Task: estimate the r²SCAN result for ZnY<sub>4</sub>S<sub>3</sub> in I4/mmm.
Answer: highest phonon energy ħω_max 35 meV

Task: estimate the r2SCAN+rVV10 result for GeAsSe in Pnna (temperature: 300 K).
Answer: cubic anharmonic force as a percentage of the harmonic force at classical thermal displacements 15, percentage contribution of four-phonon processes to the scattering of heat-carrying phonons 10 and off-diagonal contribution to lattice thermal conductivity in percent 3